Simulation summary

| crystal | symmetry | system | functional | remark | density of states within about 0.2 eV of the Fermi level [states/eV per atom] |
|---|---|---|---|---|---|
| Al2Ni | I4/mmm | (100)-oriented surface, 6.0 Å film | mBEEF | doubtful | 0.536 |
| AuCu2Zn | I-4m2 | (100)-oriented surface, 9.4 Å film | HSE | doubtful | 0.203 |